## Pt2Mo-type Ni2V
r2SCAN meta-GGA results
mean Bader charge on vanadium atoms: 0.99 e
mean Bader charge on nickel atoms: -0.49 e

## La2Ni4RhSb3 (space group P-4m2)
r2SCAN meta-GGA results
mean Bader charge on lanthanum atoms: 1.55 e
mean Bader charge on nickel atoms: -0.34 e
mean Bader charge on rhodium atoms: -0.63 e
mean Bader charge on antimony atoms: -0.37 e

## Sn2PdRh (space group Pmc21)
r2SCAN meta-GGA results
mean Bader charge on rhodium atoms: -0.69 e
mean Bader charge on palladium atoms: -0.60 e
mean Bader charge on tin atoms: 0.64 e

## Cu2BiLaO2S2 (space group P4mm)
r2SCAN meta-GGA results
mean Bader charge on lanthanum atoms: 2.03 e
mean Bader charge on bismuth atoms: 1.86 e
mean Bader charge on copper atoms: 0.45 e
mean Bader charge on oxygen atoms: -1.29 e
mean Bader charge on sulfur atoms: -1.10 e

## Sr2N (space group R-3m)
r2SCAN+rVV10 results
mean Bader charge on strontium atoms: 1.00 e
mean Bader charge on nitrogen atoms: -2.01 e

## ZnNb4C2 (space group Cmcm)
r2SCAN meta-GGA results
mean Bader charge on niobium atoms: 1.23 e
mean Bader charge on zinc atoms: -1.07 e
mean Bader charge on carbon atoms: -1.92 e

## C5H9BCl3CuNO3 (space group Cc)
r2SCAN+rVV10 results
mean Bader charge on nitrogen atoms: -1.36 e
mean Bader charge on hydrogen atoms: 0.40 e
mean Bader charge on copper atoms: 1.08 e
mean Bader charge on boron atoms: 2.32 e
mean Bader charge on carbon atoms: 0.08 e
mean Bader charge on oxygen atoms: -1.36 e

## Zn2Pd4ZrMg (space group P4/mmm)
r2SCAN meta-GGA results
mean Bader charge on magnesium atoms: 1.60 e
mean Bader charge on zirconium atoms: 1.73 e
mean Bader charge on palladium atoms: -0.95 e
mean Bader charge on zinc atoms: 0.24 e

## EuYPb6 (space group P4/mmm)
r2SCAN meta-GGA results
mean Bader charge on europium atoms: 1.22 e
mean Bader charge on yttrium atoms: 1.54 e
mean Bader charge on lead atoms: -0.46 e

## PdAu8Zn2 (space group C2/m)
r2SCAN meta-GGA results
mean Bader charge on palladium atoms: 0.06 e
mean Bader charge on gold atoms: -0.18 e
mean Bader charge on zinc atoms: 0.70 e

## Ba7PS5 (space group Cmcm)
r2SCAN+rVV10 results
mean Bader charge on barium atoms: 1.35 e
mean Bader charge on phosphorus atoms: -1.94 e
mean Bader charge on sulfur atoms: -1.48 e

## Sn2Ni2La (space group P4/nmm)
r2SCAN meta-GGA results
mean Bader charge on lanthanum atoms: 1.53 e
mean Bader charge on nickel atoms: -0.60 e
mean Bader charge on tin atoms: -0.17 e

## Cl (space group Cmce)
r2SCAN+rVV10 results
mean Bader charge on chlorine atoms: 0.00 e

## C9H11FN2O5 (space group P21)
r2SCAN+rVV10 results
mean Bader charge on carbon atoms: 0.75 e
mean Bader charge on hydrogen atoms: 0.23 e
mean Bader charge on oxygen atoms: -1.20 e
mean Bader charge on nitrogen atoms: -1.30 e
mean Bader charge on fluorine atoms: -0.68 e

## AuNb6Ti (space group Amm2)
r2SCAN meta-GGA results
mean Bader charge on titanium atoms: 1.02 e
mean Bader charge on niobium atoms: 0.09 e
mean Bader charge on gold atoms: -1.55 e

## CuSr2 (space group Pnma)
r2SCAN+rVV10 results
mean Bader charge on strontium atoms: 0.75 e
mean Bader charge on copper atoms: -1.50 e

## NpCuKCl6 (space group P-31c)
r2SCAN+U+rVV10 results
mean Bader charge on potassium atoms: 0.87 e
mean Bader charge on copper atoms: 0.70 e
mean Bader charge on neptunium atoms: 2.33 e
mean Bader charge on chlorine atoms: -0.65 e

## Mg3PdO2(BO3)2 (space group C2/m)
r2SCAN meta-GGA results
mean Bader charge on magnesium atoms: 1.77 e
mean Bader charge on palladium atoms: 1.47 e
mean Bader charge on boron atoms: 2.41 e
mean Bader charge on oxygen atoms: -1.45 e

## Zr2TiTe6 (space group C2/m)
r2SCAN+rVV10 results
mean Bader charge on zirconium atoms: 1.74 e
mean Bader charge on titanium atoms: 1.51 e
mean Bader charge on tellurium atoms: -0.83 e

## Ca2Bi3 (space group Pnna)
r2SCAN+rVV10 results
mean Bader charge on calcium atoms: 1.39 e
mean Bader charge on bismuth atoms: -0.93 e

## Nb3CuN (space group Cmcm)
r2SCAN meta-GGA results
mean Bader charge on niobium atoms: 0.99 e
mean Bader charge on copper atoms: -1.19 e
mean Bader charge on nitrogen atoms: -1.79 e

## SrPbO2H2Br2 (space group Cm)
r2SCAN meta-GGA results
mean Bader charge on strontium atoms: 1.63 e
mean Bader charge on lead atoms: 1.34 e
mean Bader charge on oxygen atoms: -1.29 e
mean Bader charge on hydrogen atoms: 0.57 e
mean Bader charge on bromine atoms: -0.77 e

## Cu(NO3)2·6H2O (space group P-1)
r2SCAN+U+rVV10 results
mean Bader charge on nitrogen atoms: 0.90 e
mean Bader charge on hydrogen atoms: 0.64 e
mean Bader charge on copper atoms: 1.35 e
mean Bader charge on oxygen atoms: -0.90 e

## C14H16Cl2PtS2 (space group P-1)
r2SCAN+rVV10 results
mean Bader charge on platinum atoms: 0.43 e
mean Bader charge on carbon atoms: -0.06 e
mean Bader charge on hydrogen atoms: 0.08 e
mean Bader charge on sulfur atoms: 0.15 e
mean Bader charge on chlorine atoms: -0.53 e